First-principles data

Crystal & Symmetry & Case & measured & Functional & Onset energy of strong light absorption (abs. coeff. 10/μm) [eV] & Spectral reflectance at 589 nm [%] & n(589 nm) & Optical extinction coefficient at a wavelength of 589 nm & n(193 nm) & Optical extinction coefficient at a wavelength of 193 nm \\
\hline
NaVBr$_6$ & F-43m, no. 216 & - & - & r2SCAN meta-GGA & 0.895 & 4.297 & 1.331 & 0.360 & 1.312 & 0.113 \\
CdGaSiN$_3$ & Cc, no. 9 & at the lattice parameters of ZnGaSiN$_3$ & - & HSE06 hybrid DFT & 5.076 & 13.66 & 2.172 & 0.000 & 2.665 & 0.539 \\
Sr$_2$LuInTe$_4$ & P2/m, no. 10 & - & - & mBJ & 2.197 & 29.20 & 3.298 & 0.397 & 1.011 & 2.022 \\
LuTaS4 & P2/c & - & - & PBE0 & 2.988 & 26.16 & 3.094 & 0.000 & 2.559 & 1.480 \\
Li9NO3 & Pm-3m & - & - & HSEsol & 5.101 & 7.666 & 1.766 & 0.000 & 2.025 & 0.408 \\
VNO$_5$ & P4/nmm, no. 129 & - & - & HSE06+D3 & 3.406 & 12.88 & 2.120 & 0.000 & 2.045 & 0.663 \\
BaCaZn$_4$As$_4$ & Cmmm, no. 65 & - & - & r2SCAN meta-GGA & 1.929 & 39.92 & 4.359 & 0.553 & 1.086 & 2.362 \\
SrAg$_2$SnS$_3$Se & P2$_1$, no. 4 & - & - & mBJ & 2.977 & 22.07 & 2.768 & 0.100 & 2.247 & 1.672 \\
KSrAs & P4/nmm & on the lattice of KSrSb & - & DFT (PBEsol) & 1.720 & 33.20 & 3.352 & 1.063 & 0.993 & 0.978 \\
ZnGeP2 & Pmm2 & - & ZnGeP2 (chalcopyrite, I-42d): refractive index 3.1 (mid-infrared) & DFT (PBEsol) & 1.550 & 34.68 & 3.752 & 0.627 & 1.393 & 2.637 \\
TiZrO4 & C2/m & -3% uniaxial strain along [001] & TiZrO4 (Pbcn): refractive index 2.2 (film, at 500 nm) & r2SCAN meta-GGA & 3.826 & 15.51 & 2.299 & 0.000 & 2.264 & 1.150 \\
double perovskite Ba$_2$MgMoO$_6$ & - & - & - & HSE06 hybrid DFT & 4.086 & 14.99 & 2.264 & 0.000 & 1.438 & 0.480 \\